{"formula": "WCl5 on clean MgO(100)", "case": "coverage 0.71 per nm², intact", "xc": "r2SCAN+rVV10", "remark": "not checked against measurements; a bond of the surface opens", "adsorption energy, defined as E(adsorbate/surface) − E(surface) − E(free adsorbate) [eV]": -3.06}